crystal & system & method & remark & result \\
\hline
aqueous cleavage of the Ga-N bond of [Ga(OH)3-NH2]⁻ (a cluster model of GaN in an alkali) by F⁻ & plus 3 explicit H2O, etchant conc. 1 M, route beginning with attachment of the incoming group to the metal & r²SCAN-D4/SMD//B3LYP-D4 & this method missed its lab check; continuum solvation is poor at so high a charge; the metal has fewer neighbors than in many solids, so may react far more easily than its film; the metal may hold too few waters; ωB97M-V's barriers on metals are below measured ones & effective activation Gibbs energy at 25 °C (maximum rise above the lowest preceding minimum, reactants included) 31.2 kJ/mol; log10 of the Eyring rate constant per bond (s⁻¹) at 25 °C and 1 M etchant 7.3 \\
aqueous oxidation of the Si-Si bond of SiH2(NH2)-SiH3 (a cluster model of silicon-rich nitride) by HO2⁻ & alternative path (not the lowest found) via multi-step oxidation, 3 extra explicit waters, 1 M etchant & ωB97M-V/C-PCM//B3LYP-D4 & this method missed its lab check & effective activation Gibbs energy at 25 °C (maximum rise above the lowest preceding minimum, reactants included) 40.0 kJ/mol \\
the aqueous cleavage of the Sc-O bond of ScCl2(H2O)-OSc(OH)2(H2O) (a cluster model of Sc2O3) by water & 3 further explicit waters, in pure water, hydrolysis & PBE0-D3(BJ)/SMD//B3LYP-D4 & this method missed its lab check; the metal has fewer neighbors than in many solids, so may react far more easily than its film; the metal may hold too few waters; ωB97M-V's barriers on metals are below measured ones; forms with a further bridge, which can be much lower, were left out & effective activation Gibbs energy at 25 °C (maximum rise above the lowest preceding minimum, reactants included) 49.9 kJ/mol; per-bond log10 TST rate (rate in s⁻¹) in water alone at T = 25 °C 4.1 \\
H$_3$O⁺-mediated acid hydrolysis of Si(OH)$_3$-F at the silicon–fluorine bond in aqueous media & 4 additional explicit water molecules, 1 M etchant, associative mechanism & ωB97M-V/SMD//B3LYP-D4 & this method missed its lab check; probably too high, as the hydronium must stay beside the bond & effective activation Gibbs energy at 25 °C (maximum rise above the lowest preceding minimum, reactants included) 90.1 kJ/mol; log10 of the Eyring rate constant per bond (s⁻¹) at 25 °C and 1 M etchant -3.0; log k$_2$ (Eyring, per bond, k$_2$ in M⁻¹ s⁻¹, 25 °C, infinite dilution) -3.0 \\
reaction in which HO$_2$⁻ in water oxidizes the silicon–silicon bond of the Si model cluster Si(SiH$_3$)(OH)$_2$-SiH$_3$ & no further explicit waters, etchant at 1 mol/L, an alternative to the lowest path found, multistep oxidation & PBE0-D3(BJ)/SMD//B3LYP-D4 & this method missed its lab check; with so few waters the barrier may be far off & effective activation Gibbs energy at 25 °C (maximum rise above the lowest preceding minimum, reactants included) 37.7 kJ/mol \\
H$_3$O⁺-assisted cleavage of the Si–O bond by H$_3$PO$_4$ in water for the SiF$_3$-OSi(OH)$_3$ cluster model of SiO$_2$ & 1 M pre-complexed etchant, +3 explicit H2O, associative route, alternative to the lowest route found & PBE0-D3(BJ)/SMD//B3LYP-D4 & this method missed its lab check & effective activation Gibbs energy at 25 °C (maximum rise above the lowest preceding minimum, reactants included) 57.4 kJ/mol \\
aqueous reaction of water with the SiO$_2$ model cluster SiF$_3$-OSiH$_3$ that breaks the Si–O bond & neat H₂O, associative path, 2 added explicit H₂O & r²SCAN-D4/SMD//B3LYP-D4 & this method missed its lab check & effective activation Gibbs energy at 25 °C (maximum rise above the lowest preceding minimum, reactants included) 27.4 kJ/mol; per-bond log10 TST rate (rate in s⁻¹) in water alone at T = 25 °C 8.0 \\
the aqueous cleavage of the Si-H bond of Si(OSiH3)2(SiH3)-H (a cluster model of silicon's native oxide) by acid hydrolysis with H3O⁺ & 3 further explicit waters, etchant at 1 mol/L, direct path with no adduct & PBE0-D3(BJ)/SMD//B3LYP-D4 & this method missed its lab check; probably too high, as the hydronium must stay beside the bond & effective activation Gibbs energy at 25 °C (maximum rise above the lowest preceding minimum, reactants included) 115.3 kJ/mol; log10 of the Eyring rate constant per bond (s⁻¹) at 25 °C and 1 M etchant -7.4 \\
the aqueous oxidation of the Si-Sb bond of SiH2(OH)-SbH2 (a cluster model of antimony-doped silicon) by H2SO5 & 3 further explicit waters, etchant at 1 mol/L, its parts already together, one-step oxidation & r²SCAN-D4/SMD//B3LYP-D4 & this method missed its lab check; a lower path may exist & effective activation Gibbs energy at 25 °C (maximum rise above the lowest preceding minimum, reactants included) 53.3 kJ/mol; log10 k (Eyring, per bond, k in s⁻¹, 25 °C, 1 M preassociated etchant) 3.5 \\
aqueous F⁻-assisted H$_2$O$_2$ oxidation of the Si-Si bond of SiH(OH)$_2$-SiH$_3$, a cluster model for silicon & multi-step oxidation pathway, 3 extra explicit waters, 1 mol L⁻¹ pre-associated etchant & r²SCAN-D4/SMD//B3LYP-D4 & this method missed its lab check & effective activation Gibbs energy at 25 °C (maximum rise above the lowest preceding minimum, reactants included) 53.6 kJ/mol; log10 k (Eyring, per bond, k in s⁻¹, 25 °C, 1 M preassociated etchant) 3.4 \\
rupture of the Zr–O linkage of Zr(OSiH$_3$)$_2$(OH)–OSiH$_3$ (a molecular model of zirconium silicate) on reaction with HCl in water & 1 M preassembled etchant plus 3 more explicit water molecules, initial binding of the incoming ligand at the metal, not the lowest channel identified & ωB97M-V/C-PCM//B3LYP-D4 & this method missed its lab check; the metal has fewer neighbors than in many solids, so may react far more easily than its film; the metal may hold too few waters; ωB97M-V's barriers on metals are below measured ones; forms with a further bridge, which can be much lower, were left out & effective activation Gibbs energy at 25 °C (maximum rise above the lowest preceding minimum, reactants included) 101.1 kJ/mol \\
the aqueous cleavage of the Sn-O bond of Sn(CH3)2(OH)-OSn(OH)2CH3 (a cluster model of a tin-oxo resist) by HF with H3O⁺ & 3 further explicit waters, etchant at 1 mol/L, its parts already together, a path on which the metal first binds the new group & ωB97M-V/C-PCM//B3LYP-D4 & this method missed its lab check; a lower path may exist; the metal has fewer neighbors than in many solids, so may react far more easily than its film; the metal may hold too few waters; ωB97M-V's barriers on metals are below measured ones; forms with a further bridge, which can be much lower, were left out & effective activation Gibbs energy at 25 °C (maximum rise above the lowest preceding minimum, reactants included) 25.9 kJ/mol; log10 k (Eyring, per bond, k in s⁻¹, 25 °C, 1 M preassociated etchant) 8.3 \\